[r2SCAN] MgAl₂Se₂Te₂ in C2, no. 5: bulk modulus = 35 GPa
[PBEsol] V3Cr2 in I4/mmm: bulk modulus = 228 GPa
[MACE-MPA-0 (machine-learned potential)] Ba3FeSn2O9 in P-3m1: bulk modulus = 121 GPa
[PBEsol] Nb₂CuAl₃ in P6₃/mmc, no. 194: bulk modulus = 161 GPa